Computed values

Within SevenNet-0+D3(BJ) (machine-learned potential), Ag2SnSeSTe in Cc is found to have a shear modulus (Hill average) of 4.90 GPa, a Young's modulus (Hill average) of 14.22 GPa, a highest zone-centre vibration of the computed cell of 306.6 cm⁻¹, an energy of mixing from Ag2SnSe2Te and Ag2SnS2Te in the Cmc21 structure of -0.513 meV/atom, a Poisson's ratio (Hill average) of 0.451 and a longitudinal speed of sound in a polycrystal of 3.107 km/s.